Calculations on a near-interface Si dangling bond backed by three Si, SiO2 on Si(001), model 3 (0.8 Å into the Si from interface 2, total charge 0, reaction: Si• + NH3 → Si-NH2 + H) with DFT (r2SCAN) (remark: one path at one site in one model; the bonds that change differ from those named; the released atom ends up bonded, not free; not checked against measurements) yield an energy of the transition state with respect to the neutral dangling bond plus free NH3 of 1.17 eV. With DFT (r2SCAN), we obtain for a Si dangling bond (backed by three Si) near the interface of HfO2 on Si(001) (0.6 Å into the Si from interface 1, the upper (001) face of Si against HfO2, total charge 0, reaction: Si• + NH3 → Si-NH2 + H) (remark: one path at one site in one model; the bonds that change differ from those named; the released atom ends up bonded, not free; not checked against measurements) an energy of the transition state with respect to the neutral dangling bond plus free NH3 of 1.39 eV. With DFT (r2SCAN), we obtain for a Si dangling bond (backed by two O and one Si) near the interface of SiO2 on Si0.75Ge0.25(110) strained to Si (1.4 Å into the amorphous SiO2 from interface 1, total charge 0, reaction: Si• + NH3 → Si-NH2 + H) (remark: one path at one site in one model; the bonds that change differ from those named; the released atom ends up bonded, not free; only one step of a longer route, starting from an intermediate; not checked against measurements) an energy of the transition state with respect to the neutral dangling bond plus free NH3 of 0.30 eV. With DFT (r2SCAN), we obtain for a C3≡Si• dangling bond near the Al2O3/4H-SiC(0001) interface (0.8 Å into the 4H-SiC from interface 1, the Si face, (0001), of 4H-SiC against Al2O3, total charge 0, reaction: Si• + NH3 → Si-NH2 + H) (remark: one path at one site in one model; an end point may not be fully relaxed; more than one step, with one saddle converged; not checked against measurements) an energy of the transition state with respect to the neutral dangling bond plus free NH3 of 0.81 eV.